PBEsol gives ScHfYTi5 in Amm2 an average volume per atom of 19.5 Å³/atom.